Within r²SCAN, the neutral zirconium vacancy (V_Zr) in C1 N2 Nb1 Zr2 (I4/mmm, No. 139) (30-atom host supercell, chemical potentials taken from the elemental phases) is found to have a formation energy E_f of 3.26 eV.
Within rev-vdW-DF2, a niobium dopant on a platinum site (Nb_Pt) (site 1 of 2) in Pt2 S8 Sn1 Ti1 (P2/m, No. 10) (1 in every 4 substituted) is found to have a substitution energy of -1.18 eV.
The (10-10) surface of Y3Rh2NiIn3 (P-62m) (12.8 Å film) was studied in HISS (remark: doubtful: it includes the strain energy of another functional's geometry), where its surface energy per unit area equals 1.44 J/m².
Within HSE06, As2 P1 Sb1 Sn2 Zn2 (P1, No. 1) is found to have a calculated bandgap of 0.69 eV.
hexagonal W2N3 was studied in rVV10, where its DOS within ~0.4 eV of EF equals 0.404 states/eV per atom.
Within GGA-PBEsol, Cd2 Ga1 Li1 S2 Se2 (Fmm2, No. 42) is found to have a V/N of 23.9 Å^3/atom.
Within optPBE-vdW, In5 N3 P2 (R3m, No. 160) (remark: doubtful: it includes the strain energy of another functional's geometry) is found to have an E_f of 0.08 eV per atom.
Neutral iron on the rhodium site (Fe_Rh) in Fe1 Nb6 Rh1 (Pm-3, No. 200) (32-atom simulation cell) was studied in r²SCAN, where its DOS within ~0.4 eV of EF equals 0.757 states/eV per atom.